First-principles data

Within RPBE//rev-vdW-DF2, the reaction SiCl3N(CH3)2* → SiCl2N(CH3)2* + Cl* on Si-terminated tetragonal WSi2(112) is found to have a transition-state level on the energy profile, with the gas-phase reactant as zero of 1.17 eV. Within PBEsol on r²SCAN geometries, one impact of a neutral 25 eV Ar atom on Si₀.₅Ge₀.₅(100)-p(2×2) (clean, buckled dimers) (incident along the normal, on a line that passes 0.80 Å from Ge at the top and 1.81 Å from Ge 1.5 Å below the top, slab at 0 K) (remark: not checked against measurements; a longer run might end differently; one trajectory, not a mean) is found to have an E_final − E_initial (relaxed slab + outgoing species at rest vs. untouched slab + free projectile) of 1.22 eV.